| Crystal | Case | Functional | Remark | Result |
|---|---|---|---|---|
| atomic H adsorbed on α-quartz SiO2(0001) with 9.7 F per nm² | at an adsorbate coverage of 0.70 per square nanometre | HSE06-D3//r²SCAN+rVV10 | not checked against measurements | adsorption energy (negative if bound) -0.02 eV; adsorption energy (against half a free H2 molecule) 2.24 eV |
| NH3 adsorbed on Ru(0001) precovered with 1.3 chd per nm² | 1.59 nm² cell, chd: 1,3-cyclohexadiene | RPBE//rev-vdW-DF2 | the same calculation in rev-vdW-DF2 missed its lab check on clean surfaces; the search may have missed a lower arrangement of the layer | adsorption energy (negative if bound) -0.46 eV |
| HF adsorbed on a bare amorphous HfO2 slab | molecularly adsorbed at 0.84 per nm² | ωB97M-V//r²SCAN+rVV10 | not checked against measurements; one small patch, and a learned potential made the glass; at best metastable, as a reacted form is lower in r2SCAN+rVV10 | adsorption energy (negative if bound) -0.79 eV |
| ethylenediamine adsorbed on hydroxylated α-Al2O3(0001), with 15.3 bridging OH per nm² | molecularly adsorbed at 0.73 per nm² | rev-vdW-DF2//r²SCAN+rVV10 | not checked against measurements | adsorption energy (negative if bound) -0.83 eV |
| Ti(NMe2)4 adsorbed on Si(111), with one CH3 on each top Si atom | molecularly adsorbed at 0.87 per nm² | rev-vdW-DF2//r²SCAN+rVV10 | not checked against measurements | adsorption energy (negative if bound) -0.49 eV |
| MoBr3_ads on molybdenum (111) | - | r²SCAN+rVV10//rev-vdW-DF2 | the same calculation in rev-vdW-DF2 missed its lab check; some starts fell apart, so it may be short-lived | adsorption energy (negative if bound) -7.74 eV; formation energy (against Mo(s), HBr(g) and H2(g)) -7.30 eV |